{"compound": "half-Heusler GeIrTa (1 1 0) surface", "system": "12.6-Å-thick slab", "method": "HSE06", "electron affinity [eV]": 4.40}
{"compound": "nickel(II) stannate (10-11) surface", "space_group": "#148", "system": "8.6-Å-thick slab", "method": "SOGGA", "electron affinity [eV]": 5.50}
{"compound": "WMoS4", "space_group": "Cmm2", "system": "sheet, 3 layers", "method": "rVV10", "electron affinity [eV]": 4.40}
{"compound": "Bi2SSe2", "space_group": "Pnma", "system": "(010) surface, 6.1 Å film", "method": "r2SCAN", "electron affinity [eV]": 3.61}